Fr2Cu2TiTe4 (space group C222) was studied in DFT-HSE06, where its calculated least direct gap equals 2.04 eV, its calculated band gap with spin-orbit coupling equals 1.59 eV and its calculated least direct gap with spin-orbit coupling equals 2.01 eV.